Calculated properties

LiO₆ScSi₂ pyroxene (#15) by DFT-r2SCAN => formation energy -3.2 eV/atom
FO₃V₂ (#74) by r²SCAN+U => formation energy -2.7 eV/atom
lead sesquioxide (Pb₂O₃) (#148) by r²SCAN+rVV10 => formation energy -1.1 eV/atom [experimental value: Pb2O3 (P21/c): formation enthalpy -491.7 kJ/mol, or -1.019 eV/atom (298 K)]
LiO₅SiTa (#15) by DFT-r2SCAN => formation energy -3.0 eV/atom